First-principles data

orthorhombic C2Hf3MoN4Zr2 in Amm2, No. 38 / PET-OMat-S (machine-learned potential) (remark: doubtful: the cell and its end members may not have kept one structure) / Hf2ZrCN2–Mo2ZrCN2 mixing energy (I4/mmm endmembers as reference) -20.45 meV atom⁻¹
HfMoZrCN2 in Cmcm / r²SCAN+SOC (remark: doubtful: the cell and its end members may not have kept one structure) / Hf2ZrCN2–Mo2ZrCN2 mixing energy (I4/mmm endmembers as reference) -8.765 meV atom⁻¹